Computed values

PBEsol gives Ta4FeP in P4/mcc (+2.4% biaxial strain in the (001) plane) a mean density of states in a window of roughly ±0.4 eV centred on E_F of 0.900 states/eV per atom, a total energy per atom referenced to zero strain of 22.13 meV per atom and an average of the two in-plane principal stresses (tension taken as positive) of 9.199 GPa.

PBEsol predicts that Ge14 Pb1 Si1 in No. 156 (at 2 GPa) has a mean density of states in a window of roughly ±0.4 eV centred on E_F of 0.123 states/eV per atom.